{"compound": "GeSb2S4", "space_group": "R3m, rhombohedral", "method": "LDA", "cell volume per atom [Å^3/atom]": 21.5}
{"compound": "TaTiN2", "space_group": "Imm2, orthorhombic", "method": "vdW-DF-cx", "computed band gap [eV]": 0.00}
{"compound": "BaCaRu2O6", "space_group": "P4/mmm", "system": "on the lattice of BaSrRu2O6", "method": "PBE", "⟨dNN⟩ [Å]": 2.152, "average Ca-site bond length (12 nearest neighbors) [Å]": 2.771}
{"compound": "SnSi3Ge4", "space_group": "P-4m2", "system": "+1.6% uniaxial strain along [001], other dimensions held", "method": "r2SCAN", "lowest optical-branch frequency at the BZ center (negative for an imaginary mode) [cm-1]": 63.25}
{"compound": "RuNiGe2", "space_group": "Pmn21, orthorhombic", "method": "PBE", "cell volume per atom [Å^3/atom]": 14.4}
{"compound": "MoSSe", "system": "two-dimensional (2D) nanosheet, +3% biaxial strain in its plane", "method": "SCAN", "strain energy [meV/atom]": 25.35, "mean normal membrane stress (tension positive) [N/m]": 4.263}
{"compound": "MgPb3", "space_group": "Pm-3m", "method": "EAM (force field)", "G_VRH [GPa]": 12.72, "polycrystalline Young's modulus (Hill) [GPa]": 34.99, "second-order elastic constant C11 [GPa]": 55.27, "second-order elastic constant C12 [GPa]": 42.38, "second-order elastic constant C44 [GPa]": 20.00}
{"compound": "ZrTiSn2Te8", "space_group": "P2/m, monoclinic", "method": "r²SCAN+rVV10", "density of states N(E) averaged over approximately EF ± 0.4 eV [states/eV per atom]": 0.472}
{"compound": "InGe2SbTe5", "space_group": "P3m1, trigonal", "method": "HSE06", "computed minimum direct band gap [eV]": 0.811}
{"compound": "TiReSSe3", "space_group": "P3m1, trigonal", "method": "PBE+D3(BJ)", "cell volume per atom [Å^3/atom]": 19.7}
{"compound": "BaCl2", "space_group": "P-62m, hexagonal", "system": "-1% uniaxial strain along [11-20]", "method": "PBEsol", "hole effective mass (harmonic mean over directions) [mₑ]": 1.084, "strain energy [meV/atom]": 0.353, "uniaxial stress (+ tensile, − compressive) [GPa]": -0.408}
{"compound": "TiGeSi", "space_group": "Fdd2, orthorhombic", "system": "at 4.5 GPa", "method": "PBE", "a-axis lattice constant [Å]": 4.878, "b-axis lattice constant [Å]": 8.625, "unit cell dimension c [Å]": 8.355, "mass density [g/cm3]": 5.615, "⟨dNN⟩ [Å]": 2.569, "shortest center-to-vertex distance in the Ti coordination polyhedron [Å]": 2.570}
{"compound": "CsCl-type CsBr", "method": "SCAN", "remark": "doubtful", "hole effective mass (harmonic mean over directions) [mₑ]": 1.200}
{"compound": "InScN2", "space_group": "P3m1, trigonal", "method": "LDA", "remark": "without LO-TO splitting", "highest optical phonon frequency at Γ [cm-1]": 572}
{"compound": "NaLiBa2As2", "space_group": "P-62m, hexagonal", "method": "PBE", "hole effective mass (harmonic mean over directions) [mₑ]": 0.259}
{"compound": "Cu6AlPb", "space_group": "Pmm2", "method": "PBEsol+D3", "density of states N(E) averaged over approximately EF ± 0.2 eV [states/eV per atom]": 0.297}
{"compound": "NaLaZr2O6", "space_group": "I-42m, tetragonal", "method": "PBE0@PBE", "computed band gap [eV]": 6.44}
{"compound": "rocksalt KCl", "space_group": "Fm-3m, cubic", "method": "PBE", "computed band gap [eV]": 5.05, "expt.": "band gap 8.5 eV (NaCl type)"}
{"compound": "LaLuO3", "space_group": "P3m1, trigonal", "system": "+0.8% biaxial strain in the (0001) plane", "method": "PBEsol", "strain energy [meV/atom]": 1.424, "average in-plane normal stress (+ tensile, − compressive) [GPa]": 2.163}
{"compound": "H12CuPbN2O6", "space_group": "P-1", "method": "SevenNet-0+D3(BJ) (machine-learned potential)", "G_VRH [GPa]": 13.35, "polycrystalline Young's modulus (Hill) [GPa]": 35.70, "Poisson's ratio (Voigt–Reuss–Hill average)": 0.337}
{"compound": "TiWSi4", "space_group": "F222, orthorhombic", "method": "PET-MAD-S 1.6 (machine-learned potential)", "lowest optical-branch frequency at the BZ center (negative for an imaginary mode) [cm-1]": 180.5}
{"compound": "PtCu2Al3", "space_group": "P4/mmm, tetragonal", "system": "+2.25% shear strain between [001] and [100]", "method": "EAM (force field)", "strain energy [meV/atom]": 1.003, "shear stress component [GPa]": 0.965}
{"compound": "luzonite-type InGa3P4", "space_group": "P-43m, cubic", "method": "PBEsol", "heat of formation [eV per atom]": -0.33}
{"compound": "TiTa5Pt6", "space_group": "P2/m", "system": "at 12 GPa", "method": "LDA (VWN)", "density of states N(E) averaged over approximately EF ± 0.4 eV [states/eV per atom]": 0.609}
{"compound": "Ta2O5", "space_group": "C2/m", "method": "PET-OMat-S (machine-learned potential)", "remark": "without LO-TO splitting", "highest optical phonon frequency at Γ [cm-1]": 973}
{"compound": "Sn2GeSi", "space_group": "Pmm2", "system": "+1% biaxial strain in the (001) plane", "method": "GFN1-xTB (tight binding)", "remark": "without LO-TO splitting", "highest optical phonon frequency at Γ [cm-1]": 342}
{"compound": "Sn2HfZrO6", "space_group": "P4/mmm, tetragonal", "system": "on the lattice of Pb2HfZrO6", "method": "LAK", "remark": "doubtful", "hole effective mass (harmonic mean over directions) [mₑ]": 0.459}
{"compound": "Al2TaNbO8", "space_group": "Cm, monoclinic", "method": "LDA", "remark": "doubtful: it includes the strain energy of another functional's geometry", "heat of formation [eV per atom]": -3.24}
{"compound": "Li2NbBiO6", "space_group": "R-3, rhombohedral", "system": "-3% biaxial strain in the (11-20) plane", "method": "PBEsol", "strain energy [meV/atom]": 17.29, "average in-plane normal stress (+ tensile, − compressive) [GPa]": -8.531}
{"compound": "Al2InGaO6", "space_group": "P-3m1, trigonal", "system": "+1.6% biaxial strain in the (0001) plane", "method": "MACE-MPA-0 (machine-learned potential)", "strain energy [meV/atom]": 5.809, "average in-plane normal stress (+ tensile, − compressive) [GPa]": 5.344}
{"compound": "4H-ZnS", "space_group": "P63mc, hexagonal", "system": "+4.5% shear strain between [11-20] and [1-100]", "method": "PBEsol", "computed minimum direct band gap [eV]": 2.009, "expt.": "unstrained ZnS (4H, P63mc): band gap 3.85 eV"}
{"compound": "BaCaNb2O6", "space_group": "P4/mmm, tetragonal", "system": "+5.4% shear strain between [001] and [110]", "method": "MACE-MPA-0 (machine-learned potential)", "strain energy [meV/atom]": 4.885, "shear stress component [GPa]": 2.148}